First-principles data

Crystal	System	Method	Result
product complex of the gas-phase protolysis Sn(N(CH₃)₂)4 + N₂H₄ → Sn(N(CH₃)₂)3(NH₂NH) + HN(CH₃)₂	calculated as a singlet	ωB97X-D3(BJ)	Sn–N distance (bond broken in the reaction) 2.44 Å; Mayer bond order of the Sn–N bond broken in the reaction 0.36; H–N distance (bond broken in the reaction) 2.66 Å; Mayer bond order of the H–N bond broken in the reaction 0.00; Sn-N bond distance (bond that forms during the reaction) 2.04 Å; Mayer bond order of the new Sn–N bond made by the reaction 0.91
the second transition state in the aqueous cleavage of the Sn-N bond of SnF3-NHSn(OH)3 (a cluster model of the oxidised surface of a nitride of Sn) by HF with H3O⁺	3 further explicit waters, etchant at 1 mol/L, its parts already together, a path on which the metal first binds the new group; at this point: Sn-N breaks and H transfer	B3LYP-D4/C-PCM	length of the Sn–N bond to the leaving group 3.084 Å; magnitude of the unstable-mode frequency 72 cm-1